Calculated properties

Compound; Case; Functional; Remark; Result
amorphous SiO2 with 4.1 OH per nm²; "band of the bend of OH bonded to Si (mixed with the rock of CH3 bonded to N; the higher in wavenumber of 2 such; 2 modes per cell) at the reacting site before the step O-H* + O-Hf(C5H5)(NMe2)2* → (O)2Hf(C5H5)(NMe2)* + HNMe2 (earlier: HfCp(NMe2)3 binds at O-H and loses NMe2 as HNMe2), 1.5 nm² cell"; rev-vdW-DF2; "not checked against measurements; one small patch, and a learned potential made the glass"; IR intensity per cell with the field normal to the surface 14 km/mol
α-Al₂O₃(0001) (hydroxylated, bridging OH: 15.3 nm⁻²); "band of the bend of OH bonded to two Al and Hf (mixed with the bend of OH bonded to two Al; the 2nd highest in wavenumber of 3 such; 2 modes per cell) at the reacting site after the step O-H* + Hf(OMe)4 → O-Hf(OMe)3* + MeOH, 1.4 nm² cell"; GGA-PBEsol; "not checked against measurements; the product may have lower forms"; IR intensity per cell with the field normal to the surface 55 km/mol
Si(110) slab with a single H atom adsorbed on every top-layer atom; band of the symmetric C-H stretch of CH3 bonded to Si (3 modes per cell) at the reacting site after the step Si-H* + SiMe3(NMe2) → Si-SiMe3* + HNMe2, 1.3 nm² cell; GGA-PBEsol; "not checked against measurements; the product may have lower forms"; IR intensity per cell with the field normal to the surface 7.5 km/mol
β-Si₃N₄(0001) covered with NH₂ (6.0 nm⁻²) and NH (6.0 nm⁻²); "band of the C-H stretch of CH3 bonded to N (the 2nd highest in wavenumber of 3 such; one mode per cell) at the reacting site after the step N-H* + HfCp(NMe2)3 → N-Hf(C5H5)(NMe2)2* + HNMe2, 1.5 nm² cell"; rev-vdW-DF2; "not checked against measurements; the product may have lower forms"; IR intensity per cell with the field normal to the surface 0.9 km/mol
hydroxylated monoclinic HfO2(001), with 7.6 bridging OH per nm²; "band of the bend of OH bonded to two Hf (the 3rd highest in wavenumber of 5 such; 4 modes per cell) at the reacting site after the step O-H* + HfCl4 → O-HfCl3* + HCl, 1.1 nm² cell"; GGA-PBEsol; "not checked against measurements; the product may have lower forms"; IR intensity per cell with the field normal to the surface 20 km/mol
Ge(100)-(2×1) with coadsorbed OH and H (one pair per dimer, all OH along one edge of the dimer row); band of the Ge-H stretch of GeH bonded to three Ge (one mode per cell) at the reacting site before the step O-H* + MoO2Cl2 → O-MoO2Cl* + HCl, 1.3 nm² cell; GGA-PBEsol; "not checked against measurements; rough, from few k-points"; in-plane IR intensity per cell (x + y) 36 km/mol
AlN(101̄0) surface with each top-layer Al capped by one NH₂ and each top-layer N by one H; band of the antisymmetric N-H stretch of weakly hydrogen-bonded NH2 bonded to Al and Mo (one mode per cell) at the reacting site after the step N-H* + MoO2Cl2 → N-MoO2Cl* + HCl, 0.9 nm² cell; r²SCAN+rVV10; "not checked against measurements; the product may have lower forms"; IR intensity per cell with the field normal to the surface 1.1 km/mol